First-principles data

trirutile ZnTa2O6 / PW91+U / mean electron mass 0.93 electron masses
ScAlO3 [R3c] / AM05 / mean electron mass 3.34 electron masses
Co2SnWO7 [Cm] / PBE+U (remark: doubtful) / mean electron mass 0.94 electron masses
orthorhombic Mg3ZnS3Se [Pmm2], under biaxial strain of -3% in the (001) plane, other dimensions fixed / DFT-PBE / mean electron mass 0.24 electron masses